DFT results

Compound & Symmetry & Theory & net magnetic moment μ [μB per atom] \\
\hline
Sb4Te2SeS3 & Pmc21 & r2SCAN+rVV10 & 0.0 \\
Mg14ZrCd & P-6m2 & r²SCAN & 0.0 \\